Computed values

formula  space group  system  method  remark  result
a free-standing (001) film of 6 cation layers cut from antipolar orthorhombic (Pbca) HfO2  -  indexed on a 10.0 × 5.2 × 5.0 Å cell, bare, doped with 2 Al for Hf and 1 O vacancy per 52 Å² cell, dopants in the second cation layer  one-shot HSE06 on r2SCAN+rVV10 orbitals and geometries  the same calculation in r2SCAN+rVV10 missed its lab check; includes a move of the O vacancy to the surface; the doped film is only metastable with the dopants in the middle  segregation energy from the film's middle (negative if favorable) -1.088 eV per Al
gas-phase reaction of CoH(PF<sub>3</sub>)<sub>3</sub> with NH<sub>3</sub> giving the oxidative-addition product CoH<sub>2</sub>(NH<sub>2</sub>)(PF<sub>3</sub>)<sub>3</sub>  -  -  PW6B95-D3(BJ)//ωB97X-D3(BJ)  the same calculation in ωB97M-V missed its lab check on activation energies; a lower saddle may exist  activation enthalpy at 298 K (from separated reactants, quintet path) 317.7 kJ/mol
α-cristobalite SiO2(101) with 4.9 NH2 per nm²  -  etch step (*O)2SiF2 + HF(g) + H2O(g) → (*O)SiF3 + *OH + H2O(g) (HF breaking the Si-O back bond, with H2O as the proton's relay; once the site has reacted with 1 HF), 1.63 nm² cell  rev-vdW-DF2//r2SCAN+rVV10  not checked against measurements; the surface is metastable, as it has a lower form  co-adsorption energy of both molecules before reaction (negative if bound) -1.27 eV; reaction energy (from the separated reactants to the separated products) -0.19 eV; reaction energy (from the separated reactants to the separated products, at the best site found) -0.44 eV; reaction energy (from the separated reactants to the adsorbed products, before desorption) -0.79 eV
bond scission in adsorbed CHCHCHCHCHCH to give 2 CHCHCH* on Ir(100)  -  -  harmonic transition-state theory on rev-vdW-DF2  this method missed its lab check on barriers  log10 of the forward rate constant in s⁻¹ (200 °C) 0.5; log10 of the forward rate constant in s⁻¹ (300 °C) 2.8; log10 of the forward rate constant in s⁻¹ (400 °C) 4.5; log10 of the backward rate constant in s⁻¹ (300 °C, per site at unit coverages) -1.3
polar Pca2₁ phase of ZrO<sub>2</sub> with 6.25 cat.% Nd and compensating vacancies on 1.56% of O sites  -  (001) film at 0% biaxial strain, one quasi-random Zr30Nd2O63 cell, single domain, axis 1 the long one and 3 along the polarization as counted from fluorite  LDA  not checked against measurements  elastic constant C44 81 GPa; elastic constant C55 80 GPa; elastic constant C66 112 GPa
cyclo[CCHCHCHCH] adsorbed on Al-terminated γ-TiAl(110) precovered with 15.3 Al per nm²  -  1.37 nm² cell  RPBE//rev-vdW-DF2  the same calculation in rev-vdW-DF2 missed its lab check on clean surfaces  formation energy (against CH4(g) and H2(g)) 6.54 eV; change in adsorption energy from the clean surface (positive if weaker) -0.92 eV
free-standing (001) slab of polar orthorhombic (Pca21) Hf<sub>0.5</sub>Zr<sub>0.5</sub>O<sub>2</sub> with 6 cation layers  -  polar axis c, Hf and Zr in alternate planes, 1×2 cell, with 2 × (OH⁻ added on the positive face and H⁺ added on the negative face), doped with 2 In for Hf and 1 O vacancy per 53 Å² cell, dopants in the outermost cation layer at the polarization's negative face  LDA on r2SCAN+rVV10 geometries  the same calculation in r2SCAN+rVV10 missed its lab check; includes a lasting rearrangement of the host; includes a rearrangement of a face with the dopants in the middle  segregation energy from the film's middle (negative if favorable) -0.610 eV per In
gas-phase reaction of Rh(CH<sub>2</sub>CHCH<sub>2</sub>)(CO) with CH<sub>3</sub>OH giving the oxidative-addition product RhH(CH<sub>2</sub>CHCH<sub>2</sub>)(CH<sub>3</sub>O)(CO)  -  -  CCSD(T)//ωB97X-D3(BJ)  the same calculation in ωB97M-V missed its lab check on transition metals' reaction enthalpies  reaction enthalpy at 298 K 3.6 kJ/mol
the reactant complex of the gas-phase abstraction Ru(acac)2(CO)2 + OH → Ru(CH3C(O)CHC(CH2)O)(acac)(CO)2 + H2O  -  doublet; acac: acetylacetonate  r2SCAN-D4//ωB97X-D3(BJ)  not checked against measurements  enthalpy at 298 K relative to the separated reactants -54.0 kJ/mol
aqueous cleavage of the Ga-N bond of Ga(OH)F(H<sub>2</sub>O)-NHGa(OH)<sub>2</sub>(H<sub>2</sub>O) (a cluster model of GaN) by H<sub>2</sub>O<sub>2</sub> (keeping its O-O bond)  -  3 further explicit waters, etchant at 1 mol/L, a path on which the metal first binds the new group  LC-ωPBE-D3(BJ)/SMD//B3LYP-D4  this method missed its lab check; the metal has fewer neighbors than in many solids, so may react far more easily than its film; the metal may hold too few waters; ωB97M-V's barriers on metals are below measured ones; forms with a further bridge, which can be much lower, were left out  Gibbs energy barrier at 25 °C (largest rise from the reactants or any minimum reached first) 77.0 kJ/mol; log10 of the Eyring rate per bond in s⁻¹ (25 °C, 1 mol/L of etchant) -0.7
amorphous oxide with a metal composition of In:Ga:Zn = 5:1:6  -  In atom (bonded to 5 O at 2.04 to 2.17 Å), defect-free, quenched sample 6  r2SCAN with semicore states  such values missed their lab check, which had only other elements; a learned potential made the glass  quadrupole coupling C_Q of ¹¹⁵In 44 MHz
bulk CuCl crystal  F-43m  etch reaction CuCl(s) + HNMe2(g) → Cu(NMe2)(g) + HCl(g)  HSE06-D3(BJ)//r2SCAN+rVV10  only r2SCAN+rVV10 has a lab check's verdict  overall reaction energy per atom removed 4.19 eV
bare Co(0001)  -  C atom (bonded to 3 F and C) of intact adsorbed CF3COOH, coverage 1.19 per nm²  r2SCAN ΔSCF on r2SCAN+rVV10 geometries  not checked against measurements  core-level C 1s binding-energy shift (relative to C bonded to 3 F and C in gaseous CF3COOH, after adding the adsorbate-free surface's work function) -2.70 eV; initial-state part of the C 1s shift (relative to C bonded to 3 F and C in gaseous CF3COOH, after adding the adsorbate-free surface's work function) -0.16 eV; final-state (screening) part of the C 1s shift (relative to C bonded to 3 F and C in gaseous CF3COOH, after adding the adsorbate-free surface's work function) -2.54 eV
clean monoclinic HfO<sub>2</sub>(-111) slab  -  N atom (in C6H4N3; bonded to 2 N, and to Hf of the surface) of reacted benzotriazole (split into C6H4N3 (on Hf) and H (on O)), coverage 0.76 per nm²  PBEsol ΔSCF on r2SCAN+rVV10 geometries  not checked against measurements; other products may be lower  core-level N 1s binding-energy shift (relative to N bonded to 2 N in gaseous benzotriazole) -0.90 eV
wurtzite ZnO co-doped with Li (4.17% of cation sites) and Al (4.17% of cation sites)  -  stress-free, one quasi-random Zn44Li2Al2O48 cell, uniform polarization reversal through the layered hexagonal structure  r2SCAN+rVV10  not checked against measurements  switching barrier 96.8 meV per formula unit; energy of the reversed state relative to the start, with the dopants left in place -1.1 meV per formula unit; spontaneous polarization (half the charge switched along c) 85.8 μC/cm²
Ge-Ge bond cleavage in Ge(GeH<sub>3</sub>)(OH)<sub>2</sub>-GeH<sub>3</sub> (a cluster model of germanium) by HF<sub>2</sub>⁻ in aqueous solution  -  4 further explicit waters, etchant at 1 mol/L, associative path  ωB97M-V/SMD//B3LYP-D4  this method missed its lab check; ωB97M-V's barriers for Ge and SiGe are far above those from measured etch rates  Gibbs energy barrier at 25 °C (largest rise from the reactants or any minimum reached first) 118.1 kJ/mol; log10 of the Eyring rate per bond in s⁻¹ (25 °C, 1 mol/L of etchant) -7.9; log10 of the second-order Eyring rate constant per bond in L mol⁻¹ s⁻¹ (25 °C, dilute limit) -7.9